DFT results

At the MACE-MPA-0+D3(BJ) (machine-learned potential) level, HfTi2O6 in P-31m shows a formation energy of -3.38 eV per atom.
According to r²SCAN, K2Li2MgZnTe4 in Cm has a formation energy of -1.10 eV per atom.
At the SevenNet-l3i5 (machine-learned potential) level, Bi4S3OCl4 in P3m1 (remark: doubtful: it includes the strain energy of another functional's geometry) shows a formation energy of -0.73 eV per atom.
At the PET-MAD-S 1.6 (machine-learned potential) level, NbHf2CN in R3m shows a formation energy of -1.15 eV per atom.
At the HSE06 level, MnFePt2Ni8 in C2/m shows a formation energy of -0.32 eV per atom.
At the PET-MAD-S 1.6 (machine-learned potential) level, Rb2AgIrCl6 in I4/m shows a formation energy of -1.34 eV per atom.
At the r²SCAN level, TaWGeSi3 in Cm shows a formation energy of -0.25 eV per atom.
According to r²SCAN, Ga2SbS4 in I4/m has a formation energy of -0.53 eV per atom.
At the SG4 level, AlGaAu2Zr2 in P-6m2 shows a formation energy of -0.64 eV per atom.
At the PBEsol level, Rh4SbAs3Se4 in R3 shows a formation energy of -0.59 eV per atom.
At the LDA level, Ca4GeAs in P4/mmm shows a formation energy of -0.85 eV per atom.
According to PET-OMat-S (machine-learned potential), SnZn2SeS3 in Cm has a formation energy of -0.58 eV per atom.
At the PBEsol level, Ag2ZnSiO4 in I-42m shows a formation energy of -1.41 eV per atom.
At the r²SCAN level, GaAgSiSe4 in I-4 shows a formation energy of -0.53 eV per atom.
According to MACE-MPA-0 (machine-learned potential), Ag2H6N2IBr in Pm has a formation energy of -0.49 eV per atom.
According to PBEsol, La4N2S3 in C2/c has a formation energy of -1.98 eV per atom.